Simulation summary

crystal & space group & system & functional & remark & result \\
\hline
CGe3 & P-3m1, #164 & Sb-for-Ge substitution (SbGe) (next to 4 Ge), 1 of 24 replaced & r2SCAN+D3(BJ) & - & density of states within about 0.4 eV of the Fermi level 0.161 states/eV per atom \\
Ni7Pt & Fm-3m & Au substituting for Ni (next to 12 Ni), 3.57% Au & PBE & - & density of states within about 0.4 eV of the Fermi level 1.536 states/eV per atom; spin polarisation near the Fermi level -60.38 %; net spin moment of the cell 18.03 μB; largest spin moment on one atom 0.763 μB \\
ordered BeI0.5Br1.5 & Cm, #8 & - & PBE+D3(BJ) & - & electron effective mass 0.57 electron masses \\
LaLuTe6 & - & Se-for-Te substitution (SeTe) (next to 1 La and 4 Lu) in a sheet, biaxial strain ε_∥ = +2.4%, Se doping level 4.17% & PBEsol & - & work function 5.09 eV \\
CrCuSe2 & R3m, #160 & (11-20) facet, film thickness 5.5 Å & LDA & - & surface energy 0.72 J/m² \\
GaGeSbTe4 & - & Sn-for-Ge substitution (SnGe) in a sheet, 1 of 4 replaced & PET-MAD-S 1.6 (machine-learned potential) & - & substitution energy -0.49 eV \\
AgCl2Li & R3m, #160 & (11-20) facet, film thickness 4.0 Å & PBEsol & - & ionization energy 6.37 eV \\
CoO2Pd delafossite & - & neutral missing O atom (VO), 28-atom supercell & PBE & - & mean outward shift of the defect site's first shell of neighbours -0.097 Å; largest shift of a host atom 0.201 Å \\
BW & C2/c, #15 & neutral B interstitial (B(i)), 32-atom supercell & r2SCAN & - & density of states within about 0.4 eV of the Fermi level 0.286 states/eV per atom \\
Cd5ZnSSe5 & P3m1 & neutral Zn-on-Se antisite (site 2 of 5), 36-atom cell & PBE & - & mean outward shift of the defect site's first shell of neighbours 0.070 Å; largest shift of a host atom 0.213 Å \\
GeSSn2Te2 & P3m1, #156 & Bi-for-Ge substitution (BiGe), 1 of 4 replaced & PBE & - & lattice constant a 4.317 Å; lattice constant c 11.05 Å; mean distance from the doped site to its 6 nearest neighbours 3.064 Å; change in volume per atom 2.401 % \\
rutile CrO2 & - & (001) facet, film thickness 5.8 Å & WC & - & magnetic moment 0.67 μB per atom \\
Cl6GaTi & - & two-dimensional crystal & PBE & - & ionization energy 5.42 eV \\
ordered Sn0.5Ge0.25Si0.25 & P3m1, #156 & Bi-for-Sn substitution (BiSn) (next to 4 Ge), 1 of 16 replaced & r2SCAN+SOC & doubtful: it includes the strain energy of another functional's geometry & substitution energy 0.97 eV \\
ordered ZnS0.25Se0.75 & R3m, #160 & (11-20) facet, film thickness 7.9 Å & r2SCAN & - & theoretical smallest direct gap 2.600 eV \\
O2PbSn & P4mm, #99 & two-dimensional crystal, layer count 2 & rev-vdW-DF2 & doubtful & ionization energy 5.61 eV \\
ordered Hf0.5Zr0.5C & P4/nmm, #129 & (100) facet, film thickness 8.2 Å & PBEsol & - & surface energy 3.70 J/m² \\
CoFeNiPt & Pmm2, #25 & - & PET-OMat-S (machine-learned potential) & - & bulk modulus 177 GPa \\
GeZrO4 & Cmmm & (010) surface, 10.0 Å film & r2SCAN & - & ionization energy 7.18 eV \\
Al2GaIn2P5 & R3m, #160 & - & r2SCAN+SOC & - & hole mass (harmonic mean over directions) 0.292 m_e \\
IrO4Ti & Cmmm, #65 & (010) facet, film thickness 13.0 Å & PBE & - & mean distance to the nearest neighbour 1.954 Å; distance between the film's outermost nuclei 12.40 Å; shortest distance between two atoms 1.821 Å \\
AgCaGaSb2 & P3m1, #156 & (11-20) facet, film thickness 6.8 Å & PBEsol & - & electron affinity 3.95 eV \\
Li4HfZrO6 & C2 & - & PBE & - & electron effective mass 0.76 electron masses \\
β-AlLi & - & (110) facet, film thickness 9.0 Å & PBEsol & - & density of states within about 0.2 eV of the Fermi level 0.308 states/eV per atom \\
Li4O4W & I4/m, #87 & (101) facet, film thickness 11.7 Å & PBE & - & work function 3.02 eV \\
Ca2FN & R-3m, #166 & (11-20) facet, film thickness 7.1 Å & PBE+D3 & - & theoretical smallest direct gap 1.020 eV \\
As4GaIn4Sb & R3m, #160 & (11-20) facet, film thickness 8.6 Å & PBEsol & - & mean distance to the nearest neighbour 2.588 Å; distance between the film's outermost nuclei 7.109 Å; shortest distance between two atoms 2.426 Å \\
hcp Re & P63/mmc & (11-20) surface, 6.9 Å film & PBEsol & doubtful: it includes the strain energy of another functional's geometry & surface energy 3.97 J/m² \\
Hf5N8Si & R-3m, #166 & - & SevenNet-l3i5 (machine-learned potential) & - & volume 12.4 Å³ per atom \\
Ga2AsSb & Pmc21 & (010) surface, 14.6 Å film & vdW-DF-cx & - & electron affinity 4.16 eV \\
ordered Sn0.5Ge0.5O2 & I41/a, #88 & - & PBE & - & volume 10.8 Å³ per atom \\
beta-LiPb & Pm-3m & (110) surface, 12.4 Å film & r2SCAN & - & work function 3.71 eV \\